DFT results

rev-vdW-DF2//r²SCAN+rVV10 run on (110) surface of CuCl, ligand transfer Cl* + Al(CH3)3 → CH3* + AlCl(CH3)2, which hands CH3 to a top Cu atom (originally bonded to 3 Cl), surface area of 1.60 nm² per cell (remark: not checked against measurements; the product has a lower form; the whole slab distorted, so it may not be the real surface) finished: reaction energy from the separated reactants to the separated products = 0.48 eV
r²SCAN run on c-Si, Mo_Si center, q = -1, spin S = 1/2 (remark: sensitive to a small gap between the defect's levels) finished: Mo–Si bond-stretching stiffness for each of the 4 Si atoms closest to Mo = 10.0 eV/Å²
r²SCAN run on NNb2 [P-31m], Ca_Nb center, chemical-potential range limited by precipitation of the pure elements or by vacancies forming spontaneously, without other compounds as competing phases (remark: not checked against measurements) finished: solution energy of Ca under Nb-rich conditions, relative to bulk Ca = 1.55 eV, solution energy of Ca under N-rich conditions, relative to bulk Ca = -0.03 eV
r²SCAN+rVV10//rev-vdW-DF2 run on an adlayer of CH3C on Al/Cu-terminated η2-CuAl(001) (axes b < c < a), 1.23 nm² cell (remark: not checked against measurements; the surface itself rearranges) finished: integral formation energy per adsorbate at 4.9 nm⁻², CH4(g)/H2(g) references = 2.43 eV, integral formation energy per adsorbate at 5.7 nm⁻², CH4(g)/H2(g) references = 2.51 eV, integral formation energy per adsorbate at 8.1 nm⁻², CH4(g)/H2(g) references = 2.71 eV, integral formation energy per adsorbate at 8.9 nm⁻², CH4(g)/H2(g) references = 2.86 eV
DD-PBE0 on HSE06 geometries run on hexagonal BN, (B_N–Mg_B) defect complex, at the measured lattice, charge +2, spin 1/2, about Cs symmetry, nucleus: Mg with 3 N at 2.15 to 2.18 Å and 1 B at 2.28 Å, part of the defect, 2.28 Å from the atom with the most spin (remark: the isotropic part lacks core polarization) finished: A_iso(²⁵Mg) = -24.7 MHz, b(²⁵Mg) = (A∥ − a)/2 = -0.57 MHz
PBEsol on HSE06 geometries run on 4H-CSi [P63mc], (Cl_C–N_i) defect complex, 4H polytype, charge -1, spin 1/2, on the hexagonal site of C, about Cs symmetry, nucleus: Si with 3 C at 1.90 Å, 1 Cl at 1.94 Å and 3 Si at 2.51 Å, with the most spin (remark: the isotropic part lacks core polarization) finished: ²⁹Si Fermi contact term = -332 MHz, anisotropic ²⁹Si hyperfine constant b (A∥ = a + 2b) = -22.0 MHz
r²SCAN run on N grain-boundary diffusion in the Σ = 11 (113)[1-10] symmetric tilt GB of FCC Ir (remark: this method missed its lab check) finished: interstitial N migration energy along [1-10] = 1.25 eV, interstitial N migration energy along [33-2] = 1.54 eV
r²SCAN+rVV10 run on α-cristobalite SiO2(101) with 4.9 single silanols per nm², etch step (*O)SnF3 + H2O(g) → *OH + SnF3(OH)(g) (H2O breaking the last Sn-O back bond; once the site has reacted with 2 HF; Sn in place of the reacting Si atom; the site also has a dative bond to *OH), 1.63 nm² cell (remark: other bonds change too; the saddle may be that of another motion) finished: ΔZPE‡ (relative to the adsorbed state) = -0.02 eV, ΔE_ZPE of the transition state vs. separated reactants = 0.11 eV
r²SCAN-D4/SMD//B3LYP-D4 with 12 explicit outer waters run on the aqueous equilibrium [ReO3(OH)(H2O)] + C6H6O2 ⇌ [ReO3(C6H5O2)(H2O)] + H2O, ligand, in any protonation state: catecholate (remark: not checked against measurements, and ωB97M-V/SMD's mean absolute error on binding constants is 2.5 log units; a species may have a lower form; a species often fell apart among outer waters) finished: log K value for the reaction at 25 °C = 2.5
r²SCAN+rVV10 run on zinc-blende GaSb [F-43m], Sr_Ga center finished: Bader charge of the Sr atom in charge state +1 = 1.37 e, Bader charge of the Sr atom in charge state 0 = 1.37 e, Bader charge of the Sr atom in charge state -1 = 1.29 e
PBEsol on r²SCAN+rVV10 geometries run on polar Pca2_1 HfO2(001) slab between the (110) faces of two tungsten electrodes shorted together, 8 cation planes thick, bcc W strained to fit the film, abrupt single-domain model, polarization counted from cubic fluorite, with 1/2 O removed for each outermost cation at its top interface, polarized away from the top interface (remark: not checked against measurements) finished: out-of-plane electric field in the film (negative when opposite to the polarization) = 2.9 MV/cm
r²SCAN+rVV10 run on amorphous Al2O3 with 7.2 OH per nm², loss peak (mostly the bend of OH bonded to two Al) in the infrared difference spectrum (after less before, reacting groups only, field normal to the surface, 20 cm-1 line width) of the step O-H* + HfCl4 → O-HfCl3* + HCl, 1.1 nm² cell (remark: such values missed their lab check in r2SCAN+rVV10; one small patch, and a learned potential made the glass; other bonds also changed, which the equation doesn't show; the product may have lower forms) finished: harmonic normal-mode frequency = 1096 1/cm